Simulation summary

a-SiO2 slab with 4.1 surface OH per nm², reaction O-[C8H11O2Si]* + Ru(EtCp)2 → O-Ru(EtCp)* + [C8H11O2Si]EtCp (Ru(EtCp)2 = bis(ethylcyclopentadienyl)ruthenium) at a full inhibitor layer of trimethoxy(phenyl)silane (bound by SiPh(OMe)3 + H* → SiC8H11O2* + CH4O; 2.1 per nm²), less one molecule per cell,, 1.45 nm² supercell, gas pressure 10 Pa
functional: transition-state theory on r2SCAN+rVV10
remark: not checked against measurements; a higher saddle may lie on the way; from a constrained structure, not a true saddle; one patch of a glass that a learned potential made; the reference layer relaxed to a lower form; the slab has a lower form; with estimated vibrations
log10 of net reaction events per site per second at 150 °C, disregarding competing reactions: -46.4
log10 of net reaction events per site per second at 250 °C, disregarding competing reactions: -37.9
log10 of net reaction events per site per second at 350 °C, disregarding competing reactions: -32.0

amorphous InGaZnO4 of low density (5.53 g/cm³), 9 O atoms (those within 4 Å of the defect) at interstitial H (charge -1; as H on metal; nearest metals In at 2.0 Å, In at 2.0 Å, Zn at 2.4 Å, Zn at 2.9 Å and In at 3.1 Å)
functional: r2SCAN
remark: not checked against measurements; a learned potential made the glass; usually not the lowest form at this charge; without the cell's charged background, about 0.2 eV higher per unit of positive charge
average initial-state O 1s core-level binding energy shift relative to the same atoms in the defect-free structure: -0.13 eV